DFT results

Si (space group Fd3̄m), substitutional Ge on the Si site at the 30° Shockley partial dislocation, Burgers vector 1/6⟨112⟩, line along ⟨110⟩, glide plane (111), core structure: glide set, with its core atoms paired along the line, one defect per 15.4 Å of line by DFT (r2SCAN) (remark: this method missed its lab check) → defect–dislocation binding energy at E_F = E_V + 0.14 eV, positive for attraction 0.06 eV, defect–dislocation binding energy at E_F = E_V + 0.73 eV, positive for attraction 0.06 eV